{"formula": "Nb-Au-Al compound NbAuAl", "sg": "#187", "xc": "r²SCAN", "g(E_F) [per eV per atom]": 0.64}
{"formula": "lanthanum cobalt palladium nitride (La2CoPdN)", "sg": "#123", "xc": "r²SCAN", "g(E_F) [per eV per atom]": 0.35}
{"formula": "Ti-Ir-Cu compound Ti4Ir2Cu3", "sg": "#164", "xc": "r²SCAN", "g(E_F) [per eV per atom]": 0.40}
{"formula": "Hf-Pd-Sn compound HfPdSn", "sg": "#186", "xc": "r²SCAN", "g(E_F) [per eV per atom]": 0.19}
{"formula": "Ru-Rh-Pt compound RuRh5Pt2", "sg": "#139", "xc": "r²SCAN", "g(E_F) [per eV per atom]": 1.10}
{"formula": "Zr-Zn-Al compound Zr4Zn3Al", "sg": "#123", "xc": "r²SCAN", "g(E_F) [per eV per atom]": 0.58}
{"formula": "Ca-Sc-Pd compound CaScPd2", "sg": "#123", "xc": "r²SCAN", "g(E_F) [per eV per atom]": 0.53}
{"formula": "ordered Mg2.5Zn0.5In2", "sg": "#123", "xc": "r²SCAN", "g(E_F) [per eV per atom]": 0.34}
{"formula": "Ti-Pt-Zn compound Ti5Pt6Zn", "sg": "#71", "xc": "r²SCAN", "g(E_F) [per eV per atom]": 0.64}
{"formula": "lanthanum ruthenium phosphide (La5Ru19P12)", "sg": "#189", "xc": "r²SCAN", "g(E_F) [per eV per atom]": 0.48}
{"formula": "Ti-Nb-Ga compound Ti4NbGa3", "sg": "#140", "xc": "r²SCAN", "g(E_F) [per eV per atom]": 0.67}
{"formula": "silver arsenide (AgAs)", "sg": "#19", "xc": "r²SCAN", "g(E_F) [per eV per atom]": 0.060}
{"formula": "lithium manganese vanadium selenide (Li3MnV2Se6)", "sg": "#12", "xc": "r²SCAN", "g(E_F) [per eV per atom]": 0.23}
{"formula": "Th-Sn compound Th5Sn3", "sg": "#193", "xc": "r²SCAN", "g(E_F) [per eV per atom]": 0.55}
{"formula": "Hf-Zr-Ti-In compound HfZrTiIn", "sg": "#129", "xc": "r²SCAN", "g(E_F) [per eV per atom]": 0.97}
{"formula": "Y6BiAs3S2", "sg": "#12", "xc": "r²SCAN", "g(E_F) [per eV per atom]": 0.28}
{"formula": "TaSe2", "sg": "P-6m2", "xc": "r²SCAN+rVV10", "g(E_F) [per eV per atom]": 0.45}
{"formula": "cobalt tin sulfide (CoSnS)", "sg": "#31", "xc": "r²SCAN", "g(E_F) [per eV per atom]": 0.41}
{"formula": "PaRh3H", "sg": "Pm-3m", "xc": "r²SCAN", "g(E_F) [per eV per atom]": 0.70}
{"formula": "lanthanum nickel germanide (LaNi2Ge)", "sg": "#166", "xc": "r²SCAN", "g(E_F) [per eV per atom]": 0.61}
{"formula": "Zr-Ni-Al compound ZrNiAl2", "sg": "#62", "xc": "r²SCAN", "g(E_F) [per eV per atom]": 0.30}
{"formula": "Ta-Mo compound TaMo6", "sg": "#12", "xc": "r²SCAN", "g(E_F) [per eV per atom]": 0.47}
{"formula": "Ba-Zn-In-Al compound Ba2Zn3In4Al", "sg": "#115", "xc": "r²SCAN", "g(E_F) [per eV per atom]": 0.35}
{"formula": "manganese iron boride (MnFeB3)", "sg": "#63", "xc": "r²SCAN", "g(E_F) [per eV per atom]": 0.25}
{"formula": "Ru-Pt-Ga compound RuPtGa2", "sg": "#123", "xc": "r²SCAN", "g(E_F) [per eV per atom]": 0.25}
{"formula": "La2NbRh3As4", "sg": "P-4m2", "xc": "r²SCAN", "g(E_F) [per eV per atom]": 0.31}
{"formula": "tantalum chromium germanide (Ta2Cr3Ge)", "sg": "#166", "xc": "r²SCAN", "g(E_F) [per eV per atom]": 0.30}
{"formula": "Gd2AsCl2", "sg": "#164", "xc": "r²SCAN+rVV10", "g(E_F) [per eV per atom]": 0.30}
{"formula": "potassium copper protactinium sulfide (KCuPaS4)", "sg": "#11", "xc": "r²SCAN", "g(E_F) [per eV per atom]": 0.11}
{"formula": "CaPd3Ge2", "sg": "C2/m", "xc": "r²SCAN", "g(E_F) [per eV per atom]": 0.42}
{"formula": "Mg5In5Ga2", "sg": "C2/m", "xc": "r²SCAN", "g(E_F) [per eV per atom]": 0.38}
{"formula": "Sc6CSe3", "sg": "#14", "xc": "r²SCAN", "g(E_F) [per eV per atom]": 0.65}